Computed values

formula; method; remark; thermochemical threshold energy at 0 K [eV]
gas-phase dissociative ionization e⁻ + GaCl2(NEtMe) → GaCl2⁺ + NEtMe + 2 e⁻; B2GP-PLYP-D3(BJ)//ωB97X-D3(BJ); not checked against measurements; 11.33
the gas-phase dissociative ionization e⁻ + AlF3(NHMe2) → AlF3 + HNMe2⁺ + 2 e⁻; B2GP-PLYP-D3(BJ)//ωB97X-D3(BJ); not checked against measurements; 10.12
gas-phase dissociative electron attachment e⁻ + FeCpEt(CO) → FeEt(CO)⁻ + Cp; ωB97M-V//ωB97X-D3(BJ); "not checked against measurements; the double hybrid and the other functionals disagree; a ground state's spin is unsure; spin-contaminated"; 2.22
gas-phase dissociative electron attachment e⁻ + SnMeF3 → SnF3 + CH3⁻; CCSD(T)//ωB97X-D3(BJ); not checked against measurements; 3.08